First-principles data

## transition state of the gas-phase oxidative addition Ru(cod)(CO)2 + H2O → RuH(cod)(OH)(CO)2, singlet path; cod: 1,5-cyclooctadiene
ωB97X-D3(BJ) results
O-H distance (breaking bond): 1.42 Å
O-H Mayer bond order (breaking bond): 0.29
interatomic distance R(Ru-O) of the incipient bond: 2.14 Å
forming-bond Ru-O Mayer BO: 0.56
interatomic distance R(Ru-H) of the incipient bond: 1.65 Å
forming-bond Ru-H Mayer BO: 0.56

## non-crystalline In-Zn oxide of metal composition In:Zn = 5:1, O atom (bonded to 1 In and 3 Zn; 2.91 Å from the defect) at two interstitial H from a split H2 (charge 0; as one H on metal and a hydroxyl; the metals nearest to either H are In at 1.8 Å, Zn at 2.3 Å, In at 2.6 Å, In at 2.8 Å and In at 3.2 Å)
DFT (r2SCAN) results
remark: such values missed their lab check; a learned potential made the glass; the sign means little, as η is near 1
oxygen-17 quadrupolar coupling C_Q: -1.56 MHz
electric field gradient asymmetry parameter: 0.99

## cubic scandium(III) oxide (space group Ia-3, #206), N–vacancy defect pair (N_O–V_Sc), in its lowest form at each charge
DFT (r2SCAN) results
remark: not checked against measurements
lowest principal elastic dipole moment at charge +2 and EF = Ev (positive sign: defect expands the lattice): 1.4 eV
elastic dipole tensor, middle principal component, q = +2, EF at VBM, positive if the defect expands the lattice: 5.1 eV
largest principal value of the elastic dipole tensor in charge state +2 with the Fermi level at the VBM (positive for lattice expansion): 7.1 eV

## otherwise H-saturated Ge(110) surface, band of the bend of GeH bonded to three Ge (2 modes per cell) beside the reacting site before the step SiH4(g) → SiH3* + H* (at two bonded surface atoms (bare Ge and bare Ge)), 1.4 nm² cell
DFT-PBEsol results
intensity-weighted band centre (harmonic): 546 cm⁻¹